* reaction Al(N(CH3)2)2(Cp)* → Al(N(CH3)2)2* + (Cp)* on Al-terminated RuAl(100): RPBE//rev-vdW-DF2 forward activation barrier from the adsorbed reactant 0.27 eV, transition-state energy referenced to the vapor-phase reactant -0.79 eV
* the reaction SiHCH2CHCH2* → SiCH2CHCH2* + H* on Si-terminated PtSi(011) (axes b < a < c): r2SCAN+rVV10//rev-vdW-DF2 (remark: the same calculation in rev-vdW-DF2 missed its lab check) forward activation barrier from the adsorbed reactant 0.69 eV
* *RuOF2 → *RuF2 + *O over Ru(0001): r2SCAN+rVV10//rev-vdW-DF2 (remark: the same calculation in rev-vdW-DF2 missed its lab check; may be bound too weakly, as this method favours another spin; further bonds break past the saddle) forward activation barrier from the adsorbed reactant 0.37 eV, transition-state energy referenced to the vapor-phase reactant -4.27 eV
* CHCCHCHC(ads) → CHCCH(ads) + CHC(ads) on Cu(111): RPBE//rev-vdW-DF2 forward activation barrier from the adsorbed reactant 1.86 eV